WZrMo2Se8 in #25 by PET-OMAD-S (machine-learned potential) (remark: doubtful: it includes the strain energy of another functional's geometry) => energy of mixing ΔE_mix (reference states: WMo3Se8 and WZr3Se8, both in space group Pmm2) 35.48 meV per atom